Calculated properties

* La<sub>6</sub>AuAg (space group C2/m), platinum replacing silver, 1 in 4: mBEEF average DOS within approximately ±0.4 eV of the Fermi level 1.061 states/eV per atom
* L21 NbRu<sub>2</sub>Al, silver replacing aluminum, 12.5% Ag: TASK average DOS within approximately ±0.4 eV of the Fermi level 0.328 states/eV per atom
* Nb<sub>5</sub>CrCN<sub>5</sub> (space group Pm), titanium replacing niobium (site 2 of 5), 1 in 10: HSE06 (remark: not the ground state) average DOS within approximately ±0.4 eV of the Fermi level 0.295 states/eV per atom, spin polarisation near the Fermi level 3.51 %, net spin magnetization integrated over the cell 5.724 Bohr magnetons, largest local magnetic moment (spin contribution) 2.859 Bohr magnetons
* Hf<sub>4</sub>SiC<sub>2</sub> (space group P2<sub>1</sub>/m): r²SCAN+SOC average DOS within approximately ±0.4 eV of the Fermi level 0.370 states/eV per atom
* Ag<sub>2</sub>CdGeSe<sub>3</sub>Te (space group Amm2): PBEsol average DOS within approximately ±0.4 eV of the Fermi level 0.302 states/eV per atom
* Mg<sub>2</sub>RuPt<sub>9</sub> (space group P4/mmm): OFR2 average DOS within approximately ±0.4 eV of the Fermi level 0.968 states/eV per atom
* V<sub>5</sub>RuSi<sub>2</sub> (space group P-4m2), germanium replacing silicon, 1 in 8: HSE06 average DOS within approximately ±0.4 eV of the Fermi level 0.375 states/eV per atom
* A15 Nb<sub>3</sub>Au, vanadium replacing niobium, 8.33% V: PBEsol average DOS within approximately ±0.4 eV of the Fermi level 1.159 states/eV per atom, spin polarisation near the Fermi level 1.95 %, net spin magnetization integrated over the cell 1.309 Bohr magnetons, largest local magnetic moment (spin contribution) 0.618 Bohr magnetons
* HfPtNi<sub>4</sub> (space group F-43m), cobalt replacing platinum, 1 in 4: HSE06 (remark: doubtful: the cells may be in different spin or electronic states, so their differences needn't come from the stated change) average DOS within approximately ±0.4 eV of the Fermi level 0.349 states/eV per atom
* Ti2Ir2Sn (space group P4/mbm), neutral Ir vacancy, 30-atom cell: r²SCAN+SOC average DOS within approximately ±0.4 eV of the Fermi level 0.490 states/eV per atom
* Mn<sub>2</sub>CoPtNi<sub>8</sub> (space group P2/m), neutral boron at an interstitial site, 24-atom cell: PBEsol average DOS within approximately ±0.4 eV of the Fermi level 1.282 states/eV per atom, spin polarisation near the Fermi level -0.91 %, net spin magnetization integrated over the cell 20.68 Bohr magnetons, largest local magnetic moment (spin contribution) 2.814 Bohr magnetons
* CaCu<sub>4</sub>In<sub>8</sub> (space group C2/m): r2SCAN average DOS within approximately ±0.4 eV of the Fermi level 0.311 states/eV per atom
* DyPd2Pb (space group Fm-3m): HSE06 average DOS within approximately ±0.4 eV of the Fermi level 1.232 states/eV per atom, spin polarisation near the Fermi level -69.34 %, largest local magnetic moment (spin contribution) 5.029 Bohr magnetons
* Ba<sub>6</sub>Au<sub>3</sub>Cu<sub>9</sub>Zn<sub>2</sub>As<sub>10</sub> (space group C2), close pair: PBEsol average DOS within approximately ±0.4 eV of the Fermi level 0.308 states/eV per atom
* Nb<sub>2</sub>MoReS<sub>8</sub> (space group Imm2), selenium replacing sulfur (site 3 of 4), 1 in 16: rVV10 (remark: doubtful: the average over energy may be far from the value at the Fermi level itself, and can even change the other way) average DOS within approximately ±0.4 eV of the Fermi level 0.537 states/eV per atom
* TiTaCr (space group Imma): PBEsol average DOS within approximately ±0.4 eV of the Fermi level 0.963 states/eV per atom
* CaYSn<sub>2</sub> (space group P4/mmm), lanthanum replacing yttrium, 10% La: HSE06 average DOS within approximately ±0.4 eV of the Fermi level 0.508 states/eV per atom
* HfMnPd<sub>14</sub> (space group P4/mmm), neutral vacancy on the palladium sublattice (site 1 of 5), 32-atom cell: PBEsol (remark: doubtful: the average over energy may be far from the value at the Fermi level itself, and can even change the other way) average DOS within approximately ±0.4 eV of the Fermi level 1.063 states/eV per atom
* Ca<sub>2</sub>TiIr<sub>3</sub> (space group P6<sub>3</sub>/mmc): HISS average DOS within approximately ±0.4 eV of the Fermi level 0.487 states/eV per atom
* La<sub>2</sub>Au<sub>3</sub>Zn<sub>6</sub> (space group P31m), neutral gold-on-lanthanum antisite, 33-atom cell: r²SCAN+D4 average DOS within approximately ±0.4 eV of the Fermi level 0.477 states/eV per atom
* Rh<sub>3</sub>Pt (space group P6<sub>3</sub>/mmc): optB86b-vdW average DOS within approximately ±0.4 eV of the Fermi level 1.815 states/eV per atom
* YTaAl (space group P4/nmm), neutral Al vacancy, 24-atom cell: BLYP average DOS within approximately ±0.4 eV of the Fermi level 1.030 states/eV per atom
* Mg<sub>3</sub>PdAu<sub>5</sub>Zn<sub>3</sub> (space group Imm2): optB88-vdW average DOS within approximately ±0.4 eV of the Fermi level 0.260 states/eV per atom
* MgLa<sub>2</sub> (space group Fmmm): PBEsol average DOS within approximately ±0.4 eV of the Fermi level 1.190 states/eV per atom